We ran PBEsol+SOC on Ir₂RhCo₂ intermetallic [#63] and found that its electronic DOS in a window of about ±0.4 eV centered on the Fermi energy is 1.366 states/eV per atom, its largest local spin magnetic moment μ_spin is 1.004 Bohr magnetons and its max. abs. orbital moment on a single atom is 0.066 Bohr magnetons.

When Ti₂VCu intermetallic [#131] is calculated with r2SCAN, the electronic DOS in a window of about ±0.4 eV centered on the Fermi energy is 0.993 states/eV per atom.